First-principles data

With LAK on r²SCAN geometries, we obtain for an O atom (bonded to 4 In; 3.62 Å from the defect) at interstitial H (charge -1; as a hydroxyl; nearest metals Zn at 2.5 Å, Zn at 2.7 Å, In at 2.8 Å, In at 2.8 Å and In at 2.9 Å) in amorphous oxide of In and Zn in the atomic ratio 5:1 (remark: such values missed their lab check; a learned potential made the glass; it may ionize in a larger cell; metals trap two of the electrons, and in HSE06 such forms are almost never as stable as charge +1) a C_Q(¹⁷O) of -1.50 MHz.

With HSE06 on r²SCAN geometries, we obtain for an O atom (bonded to 1 Ga and 2 Zn; 2.42 Å from the defect) at an O vacancy (charge +2; the missing O was bonded to 2 Ga and 1 Zn; nearest metals Zn at 1.8 Å, Ga at 2.0 Å, Ga at 2.4 Å, Ga at 3.0 Å and Zn at 3.2 Å) in amorphous oxide of Ga and Zn in the atomic ratio 1:1 (remark: such values missed their lab check; a learned potential made the glass) a C_Q(¹⁷O) of 5.22 MHz.